Calculated properties

- D023 InPd<sub>3</sub>, [001] axis strained uniaxially by +2%: HSE06 hybrid DFT DOS within ~0.2 eV of E<sub>F</sub> 0.150 states/eV per atom, energy relative to the unstrained structure 1.571 meV/atom, uniaxial normal stress (compression negative) 1.510 GPa
- Ga4C3 (R-3m): r²SCAN-L hole conductivity effective mass (directional harmonic mean) 0.352 m0
- BaSO<sub>3</sub> (P2<sub>1</sub>/m): PET-OMat-S+D3(BJ) (machine-learned potential) average lattice thermal conductivity at 300 K 2.265 W m-1 K-1, κ<sub>l</sub>,avg (300 K, no isotope scattering) 2.284 W m-1 K-1
- PtTi<sub>6</sub>Te<sub>2</sub> (P-62m): HSE06 hybrid DFT calculated bandgap 0.00 eV